According to DFT-r2SCAN, Ga on Si's site at the coherent twin boundary on (111) in cubic silicon carbide in F-43m, no. 216 (a rotation twin, charge -1) (remark: not checked against measurements) has a dopant segregation energy at the site closest to the fault plane, taken from the side of the polar fault with the lower dopant energy, negative values meaning segregation is favored of -0.014 eV. According to PBEsol on r²SCAN geometries, Y on Ru's site at the coherent twin boundary on (10-12) in Ru in P63/mmc (remark: not checked against measurements; the reference site may not be converged) has an E_seg at the tighter in-plane site of the fault, negative for binding of 0.374 eV and a segregation energy at the lowest-energy site near the fault (negative = bound) of -1.499 eV. According to PBEsol on r²SCAN geometries, Cd on Cu's site at the extrinsic stacking fault on (111) in Cu in Fm-3m (remark: not checked against measurements) has a segregation energy at the site closest to the fault plane (negative = bound) of -0.030 eV and a segregation energy at the lowest-energy site near the fault (negative = bound) of -0.031 eV.